Simulation summary

We ran CHGNet 0.3.0 (machine-learned potential) on the monoclinic gallium sesquioxide (100) surface (11.9 Å thick film) and found that its surface energy is 0.26 J/m².

We ran PBEsol on the RuNiSi2 (001) surface [P21, #4] (4.6 Å thick film) and found that its surface energy is 2.09 J/m².

We ran LDA on the Ru2Pt (001) surface [Immm, #71] (4.1 Å thick film) (remark: doubtful: it includes the strain energy of another functional's geometry) and found that its surface energy is 3.71 J/m².

When the (11-20) surface of Tl2ClBr [R-3m] (9.1 Å film) is calculated with PBEsol, the surface energy is 0.14 J/m².

We ran r²SCAN on the ordered Sc0.5Al0.5N (010) surface [Pmmn, #59] (8.7 Å thick film) (remark: doubtful: it includes the strain energy of another functional's geometry) and found that its surface energy is 1.15 J/m².

We ran PET-OMAD-S (machine-learned potential) on the SnTiO4 (110) surface [I41md, #109] (7.1 Å thick film) and found that its surface energy is 1.03 J/m².

When the (100) surface plane of Cs2S3 (dicesium trisulfide) [Cmc21, #36] (11.7 Å thick film) is calculated with PET-MAD-S 1.6 (machine-learned potential), the surface energy is 0.20 J/m².

We ran PET-MAD-S 1.6 (machine-learned potential) on the Mg3SSeTe (100) surface [Imm2, #44] (6.4 Å thick film) and found that its surface energy is 0.53 J/m².

When the MnFePtGa (110) surface [F-43m, #216] (8.5 Å thick film) is calculated with PBE, the surface energy is 1.60 J/m².

When the (101) surface of θ-Al2Cu [I4/mcm] (5.7 Å film) is calculated with PBE+D4 (remark: doubtful: it includes the strain energy of another functional's geometry), the surface energy is 1.54 J/m².

When the L12 Zr3Al (111) surface (7.5 Å thick film) is calculated with PBEsol, the surface energy is 1.92 J/m².

We ran PBEsol on the MnNiTe2 (11-20) surface [R-3m, #166] (7.6 Å thick film) and found that its surface energy is 0.67 J/m².

We ran r²SCAN on the ordered PbS0.5Se0.5 (100) surface [P4/nmm, #129] (6.4 Å thick film) and found that its surface energy is 0.48 J/m².

We ran PET-OMAD-S (machine-learned potential) on the CuBS2 (110) surface [I-42d, #122] (3.6 Å thick film) and found that its surface energy is 0.31 J/m².

When the Si2CGe (11-20) surface [R3m, #160] (5.0 Å thick film) is calculated with PET-MAD-S 1.6 (machine-learned potential), the surface energy is 0.90 J/m².

We ran SevenNet-l3i5 (machine-learned potential) on the MnP-type palladium monosilicide (010) surface (5.2 Å thick film) and found that its surface energy is 1.21 J/m².

We ran PBE+D3(BJ) on the Ga2AuBi3 (11-20) surface [P6/mmm, #191] (8.2 Å thick film) (remark: doubtful: it includes the strain energy of another functional's geometry) and found that its surface energy is 0.58 J/m².

When the (11-20) surface of CoAuIn2Al2 [R-3m] (6.3 Å film) is calculated with PET-OMat-S (machine-learned potential), the surface energy is 0.96 J/m².

We ran PBE on the VNbN2 (11-20) surface [P3m1, #156] (7.8 Å thick film) and found that its surface energy is 1.35 J/m².

When the anti-K2NiF4-type Ca4As2O (100) surface (11.2 Å thick film) is calculated with WC (remark: doubtful: it includes the strain energy of another functional's geometry), the surface energy is 1.06 J/m².

We ran PBEsol on the MoCrC2 (10-10) surface [P-3m1, #164] (7.3 Å thick film) (remark: doubtful) and found that its surface energy is 2.44 J/m².

We ran r2SCAN+rVV10 on the ordered Sn0.5Si0.5O2 (100) surface [P-421m, #113] (8.9 Å thick film) (remark: doubtful: it includes the strain energy of another functional's geometry) and found that its surface energy is 1.40 J/m².

We ran PET-OMat-S (machine-learned potential) on the AlBNSb (11-20) surface [P3m1, #156] (3.4 Å thick film) and found that its surface energy is 0.17 J/m².

We ran PBEsol on the (11-20) surface of In2AlSb3 [P3m1] (9.1 Å film) and found that its surface energy is 0.46 J/m².